{"formula": "trigonal C2 N4 Nb1 Ta4 V1", "sg": "P3m1", "xc": "AM05", "remark": "doubtful: it includes the strain energy of another functional's geometry", "mixing enthalpy with respect to P3m1 Ta2NbCN2 and P3m1 Ta2VCN2 [meV/atom]": 4.752}